First-principles data

Na impurity at the coincidence interface of (111)-oriented Cu and (0001)-oriented Ru (area per solute 0.72 nm², surface cell ratio 13:12, relative rotation 16.1°, residual Ru strain -2.7% / -2.7%) was studied in r²SCAN (remark: not checked against measurements; an idealized interface, with no sites tried inside the Ru; the conductor would break within itself first), where its ΔE_seg at the Ru fracture surface, referenced to the substitutional solute in bulk Cu (< 0 favors segregation) equals -2.84 eV.

Ta at the Σ13 (510)[001] symmetric tilt grain boundary in fcc Cu (one solute atom per 0.98 nm²) was studied in r²SCAN (remark: not checked against measurements), where its E_seg^FS (substitutional site in bulk Cu → most stable site on either fracture surface, negative = bound) equals -0.34 eV.